First-principles data

Formula & System & Functional & ΔQ in the one-dimensional configuration coordinate diagram (+2/+1) [amu^½ Å] & Maximum atomic displacement between charge states +2 and +1 [Å] \\
\hline
alpha-quartz silica & substitutional tellurium impurity at the oxygen site ($\mathrm{Te_{O}}$), total magnetic moment 2 μB for q = +2 and 1 μB for q = +1, metastable configuration at q = +2 & r2SCAN & 8.71 & 1.10 \\